Computed values

Au2Cu (space group I4/mmm), Cd substituting for Au, 1 in 18 / MACE-MPA-0 (machine-learned potential) / substitution energy: -0.19 eV
Cd5ZnSe6 (space group P1), Al_Cd (site 1 of 5), substituted fraction x = 1/10 / BEEF-vdW (remark: doubtful: it includes the strain energy of another functional's geometry) / substitution energy: 0.29 eV
Hf2TiGeO8 (space group Pmmm), In_Ti, substituted fraction x = 1/4 / AM05 (remark: doubtful: it includes the strain energy of another functional's geometry) / substitution energy: 6.63 eV
GeSi5C5Sn (space group Pm), Bi substituting for Sn, 1 in 4 / r2SCAN+SOC (remark: doubtful: it includes the strain energy of another functional's geometry) / substitution energy: 2.86 eV
Ni2In3 (space group P-3m1), Li substituting for Ni, 1 in 12 / DFT (PBEsol) / substitution energy: 0.03 eV
A15 Nb3Al (space group Pm-3n), Pb substituting for Nb, 1 in 24 / r2SCAN meta-GGA / substitution energy: 0.48 eV
PtSTe (space group Pm), Bi_Te (site 1 of 4), substituted fraction x = 1/8 / DFT-LDA (remark: doubtful: it includes the strain energy of another functional's geometry) / substitution energy: 0.07 eV
Ag2MnSnS4 (space group I-4), Bi_Sn, substituted fraction x = 1/4 / optPBE-vdW (remark: doubtful: it includes the strain energy of another functional's geometry) / substitution energy: 1.07 eV
fluorite-type PtAl2 (space group Fm-3m), W substituting for Pt, 1 in 8 / r2SCAN meta-GGA / substitution energy: 5.32 eV
Y7Ga3N2 (space group P2/m), Sn_Ga (16-fold site), substituted fraction x = 1/6 / DFT (PBEsol) / substitution energy: -0.78 eV
Ca2Ni3GaSi4 (space group C222), Pd_Ni (4-fold site), substituted fraction x = 1/9 / mBEEF (remark: doubtful: it includes the strain energy of another functional's geometry) / substitution energy: -0.81 eV
MgAg2GeS4 (space group I-4), Se_S, substituted fraction x = 1/16 / DFT (PBEsol) / substitution energy: 0.30 eV